Calculations on Sr3HoRhO6 (R-3c) with DFT-r2SCAN yield an average volume of strontium atoms by Bader partitioning of 16.2 Å^3, an average volume of holmium atoms by Bader partitioning of 13.6 Å^3, an average volume of rhodium atoms by Bader partitioning of 11.5 Å^3 and an average volume of oxygen atoms by Bader partitioning of 13.7 Å^3. With DFT-r2SCAN, we obtain for La4ON3 (Pm-3m) an average volume of lanthanum atoms by Bader partitioning of 20.2 Å^3, an average volume of oxygen atoms by Bader partitioning of 14.4 Å^3 and an average volume of nitrogen atoms by Bader partitioning of 16.8 Å^3. Calculations on ZnIr₂TiLa (I4̄m2, tetragonal) with DFT-r2SCAN yield an average volume of lanthanum atoms by Bader partitioning of 20.6 Å^3, an average volume of titanium atoms by Bader partitioning of 10.8 Å^3, an average volume of iridium atoms by Bader partitioning of 25.3 Å^3 and an average volume of zinc atoms by Bader partitioning of 13.9 Å^3. With DFT-r2SCAN, we obtain for Co₂MgLaGe₂ (P4mm, tetragonal) an average volume of lanthanum atoms by Bader partitioning of 23.6 Å^3, an average volume of magnesium atoms by Bader partitioning of 8.5 Å^3, an average volume of cobalt atoms by Bader partitioning of 14.6 Å^3 and an average volume of germanium atoms by Bader partitioning of 25.0 Å^3.